Calculated properties

ωB97M-V//r2SCAN+rVV10 gives the reaction Ru(CO)3(tmm·H)* + H2 → RuH(CO)3(tmm·H)* + H* (with that H on an atom that held the fragment) on methylated amorphous SiO2 (a model of SiOCH), with 2.8 Si-CH3 and 1.4 OH per nm², carrying the product of O-H* + Ru(tmm)(CO)3 → O-Ru(CO)3(tmm·H)* (1.45 nm² supercell) (remark: not checked against measurements; one patch of a glass that a learned potential made; the precursor's own reaction is doubtful; the reference surface relaxed to a lower form; the slab may have a lower form; the surface rearranged as it relaxed) a transition-state energy (relative to the separated reactants) of 1.37 eV and a reaction energy (from the separated reactants to the adsorbed products) of 0.27 eV.

rev-vdW-DF2//r2SCAN+rVV10 predicts that the reaction [C2H3O2]* + AlMe2(OiPr) → Me* + [C2H3O2]AlMe(OiPr)* (AlMe2(OiPr) = isopropoxodimethylaluminium) at a full inhibitor layer of acetic acid (bound by AcOH → C2H3O2* + ½ H2; 7.6 per nm²), less one molecule per cell, on Ru (0001), bare (1.57 nm² supercell) (remark: not checked against measurements) has a transition-state energy (relative to the separated reactants) of -0.29 eV, an activation barrier (from the adsorbed state) of 0.44 eV and a reaction energy (from the separated reactants to the adsorbed products) of -1.61 eV.